bare tungsten(110), methoxo(methyl)bis(methylcyclopentadienyl)hafnium adsorbed on a full inhibitor layer of aniline (bound by aniline → C6H6N* + ½ H2; 2.7 per nm²), supercell area of 1.48 nm² by r²SCAN+rVV10 => interatomic distance of the closest molecule–inhibitor hydrogen–hydrogen pair 2.06 Å, height of the precursor's Hf relative to the undisturbed layer's topmost non-H atom 1.4 Å, Q_Bader(adsorbate) -0.01 e
hydroxylated wurtzite ZnO(0001), with 5.6 bridging OH per nm², reaction [C6H6N]* + MoCl5 → Cl* + [C6H6N]MoCl4 at a full inhibitor layer of aniline (bound by aniline + OH* → C6H6N* + H2O; 4.9 per nm²), less one molecule per cell,, 1.44 nm² cell, gas at 10 Pa by transition-state theory on r²SCAN+rVV10 (remark: not checked against measurements; from a constrained structure, not a true saddle; the adsorbed precursor is ionized, so this holds only at about one per cell; the polar slab has an unscreened field; the reference layer relaxed to a lower form; with estimated vibrations) => Arrhenius activation energy of the reaction from the adsorbed state at 400 °C 1.18 eV, log10 of the frequency factor for reaction of the adsorbed molecule in s⁻¹ at 400 °C 12.0, log10 of the rate constant from the adsorbed state in s⁻¹ at 400 °C 3.2
TiN (100), bare, reaction MoO2Cl2 → MoO2Cl* + Cl* at a full inhibitor layer of octylphosphonic acid (bound by OctPO3H2 → PC8H18O3* + ½ H2; 5.0 per nm²), supercell area of 1.78 nm² by optB88-vdW//r²SCAN+rVV10 (remark: not checked against measurements) => reaction energy from the separated reactants to the adsorbed products 0.14 eV
bare copper(111), trihydrido(trimethylamine)aluminium adsorbed on a full inhibitor layer of butanethiol (bound by BuSH → C4H9S* + ½ H2; 6.1 per nm²), less one molecule per cell,, supercell area of 1.48 nm² by rev-vdW-DF2//r²SCAN+rVV10 (remark: not checked against measurements; it binds more strongly between the inhibitors) => adsorption energy for molecular (undissociated) adsorption, negative if favourable -0.35 eV
bare molybdenum(110), reaction Mo(CO)6 → Mo(CO)5* + CO* at a full inhibitor layer of N,N-dimethylaniline (bound by PhNMe2 → C8H10N* + ½ H2; 2.0 per nm²), less one molecule per cell,, A = 1.54 nm², P = 10 Pa by transition-state theory on rev-vdW-DF2//r²SCAN+rVV10 (remark: not checked against measurements; an unconfirmed saddle; the product can fall back, so it assumes a further step that takes 1 s; with estimated vibrations) => log10 of the net rate per site in s⁻¹ at 150 °C, ignoring competing reactions 2.5, log10 of the net rate per site in s⁻¹ at 250 °C, ignoring competing reactions 2.3, log10 of the net rate per site in s⁻¹ at 350 °C, ignoring competing reactions 2.2
a-HfO2 slab with 6.7 surface OH per nm², reaction C2H5* + H2O → C2H6O + H* at a full inhibitor layer of iodoethane (bound by EtI → C2H5* + I*; 1.7 per nm²), A = 1.19 nm², P = 10 Pa by transition-state theory on r²SCAN+rVV10 (remark: this method missed its lab check on layers' densities and losses; one patch of a glass that a learned potential made) => Arrhenius activation energy of the reaction from the adsorbed state at 250 °C 1.96 eV, log10 of the frequency factor for reaction of the adsorbed molecule in s⁻¹ at 250 °C 12.5, log10 of the rate constant from the adsorbed state in s⁻¹ at 250 °C -6.4, log10 of the reverse rate constant in s⁻¹ at 250 °C -5.6, log10 of the reactive sticking probability at 250 °C -15.1
a-SiO2 slab with 4.1 surface OH per nm², reaction O-H* + Ru(tmm)(CO)3 → O-Ru(CO)3(tmm·H)* (Ru(tmm)(CO)3 = tricarbonyl(trimethylenemethane)ruthenium) at a full inhibitor layer of phenylphosphonic acid (bound by PhPO3H2 + OH* → PC6H6O3* + H2O; 3.4 per nm²), less one molecule per cell,, A = 1.45 nm², P = 10 Pa by transition-state theory on optB88-vdW//r²SCAN+rVV10 (remark: not checked against measurements; one patch of a glass that a learned potential made; the product can fall back, so it assumes a further step that takes 1 s; the slab has a lower form; with estimated vibrations) => log10 of the net rate per site in s⁻¹ at 150 °C, ignoring competing reactions -13.5, log10 of the net rate per site in s⁻¹ at 250 °C, ignoring competing reactions -13.7, log10 of the net rate per site in s⁻¹ at 350 °C, ignoring competing reactions -13.8
bare ruthenium(0001), reaction Ru(tmm)(CO)3 → Ru(tmm)(CO)2* + CO* (Ru(tmm)(CO)3 = tricarbonyl(trimethylenemethane)ruthenium) at a full inhibitor layer of butyltrihydroxysilane (bound by Si(nBu)(OH)3 → SiC4H11O3* + ½ H2; 5.1 per nm²), less one molecule per cell,, supercell area of 1.57 nm² by rev-vdW-DF2//r²SCAN+rVV10 (remark: not checked against measurements; the reference layer relaxed to a lower form; the top may be a constrained point on the way into the layer) => apparent barrier (transition state vs. separated reactants) 0.49 eV, increase in TS energy caused by the inhibitor, relative to the uninhibited surface, each at its best site 3.82 eV
native cobalt oxide, modelled as wurtzite CoO(0001) with 5.7 bridging OH/nm², reaction O-H* + MoO2Cl2 → O-MoO2Cl* + HCl at a full inhibitor layer of acetylacetone (enol) (bound by Hacac + OH* → C5H7O2* + H2O; 2.8 per nm²), supercell area of 1.40 nm² by r²SCAN+rVV10 (remark: not checked against measurements; from a constrained structure, not a true saddle; the top may be a constrained point on the way into the layer; the true top may be higher) => apparent barrier (transition state vs. separated reactants) -0.81 eV, ΔE‡ (from the adsorbed state) 1.73 eV, increase in TS energy caused by the inhibitor, relative to the uninhibited surface, each at its best site 0.83 eV
amorphous WO3 slab with a surface OH density of 4.1 per nm², modeling the native oxide on tungsten, reaction MoCl5 → MoCl4* + Cl* at a full inhibitor layer of acetic acid (bound by AcOH + OH* → C2H3O2* + H2O; 3.4 per nm²), A = 1.46 nm², P = 10 Pa by transition-state theory on rev-vdW-DF2//r²SCAN+rVV10 (remark: not checked against measurements; one patch of a glass that a learned potential made; the product can fall back, so it assumes a further step that takes 1 s; with estimated vibrations) => log10 of the net rate per site in s⁻¹ at 250 °C, ignoring competing reactions -3.0, log10 of the net rate per site in s⁻¹ at 400 °C, ignoring competing reactions -5.3, log10 of the net rate per site in s⁻¹ at 550 °C, ignoring competing reactions -6.8
Si(100)-(2×1), with one H on each dimer atom, carrying the product of Ru(PhEt)(Et-chd) → Ru(PhEt)* + Et-chd, reaction RuH(PhEt)* + H2 → RuH(H2)* + PhEt, supercell area of 1.18 nm² by r²SCAN+rVV10 (remark: not checked against measurements; the precursor's own reaction is doubtful) => overall reaction energy, separated reactants to separated products 1.77 eV
amorphous Al2O3 with 7.2 OH per nm², bis(acetylacetonato)dioxomolybdenum adsorbed on a full inhibitor layer of (dimethylamino)trimethylsilane (bound by SiMe3(NMe2) + H* → SiC3H9* + C2H7N; 2.7 per nm²), less one molecule per cell,, 1.11 nm² cell by transition-state theory on HSE06-D3(BJ)//r²SCAN+rVV10 (remark: not checked against measurements; crowded by its periodic images; one patch of a glass that a learned potential made; the slab has a lower form; with estimated vibrations) => Arrhenius desorption activation energy of the intact molecule at 250 °C 1.59 eV, common logarithm of k_des in s⁻¹ for the molecularly adsorbed species leaving intact at 150 °C 1.8, common logarithm of k_des in s⁻¹ for the molecularly adsorbed species leaving intact at 250 °C 5.4, common logarithm of k_des in s⁻¹ for the molecularly adsorbed species leaving intact at 350 °C 7.9
amorphous Ta2O5 with 4.7 OH per nm², carrying the product of O-H* + MoOF4 → O-MoOF3* + HF, reaction MoOF3* + H2 → MoHOF2* + HF, 1.27 nm² cell, gas at 10 Pa by transition-state theory on ωB97M-V//r²SCAN+rVV10 (remark: not checked against measurements; an unconfirmed saddle; one patch of a glass that a learned potential made; the precursor's own reaction is doubtful; the slab has a lower form; with estimated vibrations) => Arrhenius activation energy of the reaction from the adsorbed state at 250 °C 1.35 eV, log10 of the rate constant from the adsorbed state in s⁻¹ at 250 °C -1.9, log10 of the reactive sticking probability at 250 °C -14.5
a-TiO2 slab with 4.1 surface OH per nm², TiCl4 adsorbed on a full inhibitor layer of acetylacetone (enol) (bound by Hacac + OH* → C5H7O2* + H2O; 2.0 per nm²), supercell area of 1.46 nm² by transition-state theory on rev-vdW-DF2//r²SCAN+rVV10 (remark: not checked against measurements; one patch of a glass that a learned potential made; with estimated vibrations) => Arrhenius desorption activation energy of the intact molecule at 250 °C 0.92 eV, common logarithm of k_des in s⁻¹ for the molecularly adsorbed species leaving intact at 150 °C 6.6, common logarithm of k_des in s⁻¹ for the molecularly adsorbed species leaving intact at 250 °C 8.7, common logarithm of k_des in s⁻¹ for the molecularly adsorbed species leaving intact at 350 °C 10.1
hydrogen-passivated Si0.5Ge0.5(100)-(2×1) surface with a single H on every dimer atom, SiCl4 adsorbed, supercell area of 1.22 nm² by transition-state theory on optB88-vdW//r²SCAN+rVV10 (remark: not checked against measurements; one random arrangement of the alloy) => common logarithm of k_des in s⁻¹ for the molecularly adsorbed species leaving intact at 150 °C 11.8, common logarithm of k_des in s⁻¹ for the molecularly adsorbed species leaving intact at 250 °C 12.5, common logarithm of k_des in s⁻¹ for the molecularly adsorbed species leaving intact at 350 °C 13.0